Calculations on Bi in place of Si at the interface of CoSi2(001) on Si(001), with half a plane of Co (1.69×10¹⁴ per cm²) with r²SCAN (remark: an idealized interface; this method failed its lab check) yield a barrier height for electrons (Φ_B,n) of 0.57 eV and a hole Schottky barrier height of 0.21 eV.
With r2SCAN with HSE06 band edges, we obtain for Sc3RuC4 on InAs(001) (remark: this method failed its lab check) an n-type barrier height of -0.65 eV and a p-type barrier height of 0.90 eV.
Calculations on a film of Ir(111) on rock salt-structured KBr(001) with r2SCAN+rVV10 with HSE06 band edges yield an n-type barrier height of 2.93 eV.
With r2SCAN with hybrid band edges, we obtain for a HfxSi1−xO2 (x = 0.8)/InGaAs2 gate stack (remark: a learned potential made the glass; this method failed its lab check) an electron barrier height of 3.099 eV and a hole barrier height of 2.979 eV.
With r2SCAN with HSE06 band edges, we obtain for the interface between HfRh3 and GaN(10-10) (remark: this method failed its lab check) an n-type barrier height of 1.33 eV and a p-type barrier height of 1.82 eV.
With r2SCAN with HSE06 band edges, we obtain for the interface between Ti5Ge3 and c-BN(001) (remark: this method failed its lab check) an n-type barrier height of 3.29 eV and a p-type barrier height of 2.50 eV.
Calculations on the interface between Ta2Si and β-Ga2O3(100) with r2SCAN with HSE06 band edges (remark: this method failed its lab check) yield an n-type barrier height of 0.35 eV and a p-type barrier height of 3.83 eV.
Calculations on a cubic HfW2(110) contact to monoclinic Nb2O5(100) with r2SCAN+rVV10 with HSE06 band edges (remark: this method failed a lab check: a barrier's change between two metals on one substrate) yield an n-type barrier height of 0.22 eV and a p-type barrier height of 3.89 eV.
With r2SCAN+rVV10 with HSE06 band edges, we obtain for a tetragonal NbAs(103) contact to tetragonal ZnCN2(110) (remark: this method failed a lab check: a barrier's change between two metals on one substrate) an n-type barrier height of 2.88 eV and a p-type barrier height of 2.04 eV.
With r2SCAN+rVV10 with HSE06 band edges, we obtain for a fcc Cu(111) contact to trigonal CaZn2P2(0001) (remark: this method failed a lab check: a barrier's change between two metals on one substrate) an n-type barrier height of 0.68 eV and a p-type barrier height of 0.82 eV.
Calculations on CoSi on AlGaN2(10-10) with r2SCAN with HSE06 band edges (remark: this method failed its lab check) yield an n-type barrier height of 1.71 eV and a p-type barrier height of 2.47 eV.
With r2SCAN with HSE06 band edges, we obtain for the interface between C49-TiSi2 and Si(111), with Be segregated at the interface (remark: this method failed its lab check) an n-type barrier height of 0.44 eV and a p-type barrier height of 0.68 eV.
With r2SCAN with HSE06 band edges, we obtain for the interface between TiGa3 and GaN(0001) (remark: this method failed its lab check) an n-type barrier height of 0.32 eV and a p-type barrier height of 2.83 eV.
Calculations on I4/mcm CoSn2(101) on P-1 In4Sn3O12(01-1) with r2SCAN+rVV10 with HSE06 band edges (remark: this method failed a lab check: a barrier's change between two metals on one substrate) yield an n-type barrier height of -0.25 eV and a p-type barrier height of 3.03 eV.
With r2SCAN with HSE06 band edges, we obtain for the interface between YPt3 and InP(100) (remark: this method failed its lab check) an n-type barrier height of 0.29 eV and a p-type barrier height of 1.04 eV.
Calculations on a δ-NbN(100) contact to orthorhombic YF3(010) with r2SCAN+rVV10 with HSE06 band edges (remark: this method failed a lab check: a barrier's change between two metals on one substrate) yield an n-type barrier height of 2.64 eV and a p-type barrier height of 7.67 eV.
With r2SCAN with HSE06 band edges, we obtain for the interface between NbZn3 and AlGaN2(0001) (remark: this method failed its lab check) an n-type barrier height of 2.06 eV and a p-type barrier height of 2.13 eV.
Calculations on the Ag/Si interface with Ag(111) ∥ Si(111) with HSE06 (remark: an idealized interface; the same calculation in r2SCAN failed its lab check) yield a barrier height for electrons (Φ_B,n) of 0.91 eV and a hole Schottky barrier height of 0.24 eV.
With r2SCAN+rVV10 with HSE06 band edges, we obtain for a fcc Pt(111) contact to hexagonal InN(0001)A (remark: this method failed a lab check: a barrier's change between two metals on one substrate) an n-type barrier height of -0.20 eV and a p-type barrier height of 0.88 eV.
Calculations on the interface between Ti3SiC2 and α-Ga2O3(0001) with r2SCAN with HSE06 band edges (remark: this method failed its lab check) yield an n-type barrier height of -0.42 eV and a p-type barrier height of 5.05 eV.
Calculations on Cmc21 MoP2(111) on Fm-3m Mg2Si(111) with r2SCAN+rVV10 with HSE06 band edges (remark: this method failed a lab check: a barrier's change between two metals on one substrate) yield an n-type barrier height of 0.10 eV and a p-type barrier height of 0.44 eV.
Calculations on Bi substituting for Si at the MoSi2(001)/Si(110) interface (at a coverage of 1.59 × 10¹⁴ atoms cm⁻²) with r²SCAN (remark: an idealized interface; this method failed its lab check) yield a barrier height for electrons (Φ_B,n) of 0.31 eV and a hole Schottky barrier height of 0.47 eV.
Calculations on the interface between RhSb and GaN(0001) with r2SCAN with HSE06 band edges (remark: this method failed its lab check) yield an n-type barrier height of 0.42 eV and a p-type barrier height of 2.73 eV.
Calculations on the interface between Rh2Sb and AlGaN2(0001) with r2SCAN with HSE06 band edges (remark: this method failed its lab check) yield an n-type barrier height of 1.48 eV and a p-type barrier height of 2.70 eV.
With r2SCAN with HSE06 band edges, we obtain for the interface between Dy and c-BN(110) (remark: this method failed its lab check; 4f levels left out) an n-type barrier height of 3.18 eV and a p-type barrier height of 2.60 eV.
With r2SCAN with HSE06 band edges, we obtain for the interface between ScGe and AlN(0001) (remark: this method failed its lab check) an n-type barrier height of 2.14 eV and a p-type barrier height of 3.47 eV.
Calculations on Fm-3m Pt(100) on I4/mcm KN3(112) with r2SCAN+rVV10 with HSE06 band edges (remark: this method failed a lab check: a barrier's change between two metals on one substrate) yield an n-type barrier height of 2.98 eV and a p-type barrier height of 2.54 eV.
Calculations on TiN on ZnTe(001) with r2SCAN with HSE06 band edges (remark: this method failed a lab check: a barrier's change between two contacts on one III–V crystal; this method failed a lab check: a barrier's change between two nitrides or other such compounds on Si or Ge) yield an n-type barrier height of 1.40 eV and a p-type barrier height of 0.56 eV.
With r2SCAN with HSE06 band edges, we obtain for the interface between Ni2Ge and CdSe(000-1) (remark: this method failed a lab check: a barrier's change between two contacts on one III–V crystal; this method failed a lab check: a barrier's change between two nitrides or other such compounds on Si or Ge) an n-type barrier height of 0.13 eV and a p-type barrier height of 1.29 eV.
With HSE06, we obtain for the TiN/InP junction with (001) orientation on both sides (remark: an idealized interface; the same calculation in r2SCAN failed its lab check on Si and Ge) a barrier height for electrons (Φ_B,n) of 0.01 eV and a hole Schottky barrier height of 1.34 eV.
With HSE06, we obtain for interstitial H at the TiSi(001)/Si(111) interface (at a coverage of 1.95 × 10¹⁴ atoms cm⁻²) (remark: an idealized interface; the same calculation in r2SCAN failed its lab check) a barrier height for electrons (Φ_B,n) of 0.32 eV and a hole Schottky barrier height of 0.83 eV.
With r2SCAN with HSE06 band edges, we obtain for the interface between Ca and CdZnTe2(110) (remark: this method failed a lab check: a barrier's change between two contacts on one III–V crystal; this method failed a lab check: a barrier's change between two nitrides or other such compounds on Si or Ge) an n-type barrier height of 0.11 eV and a p-type barrier height of 1.36 eV.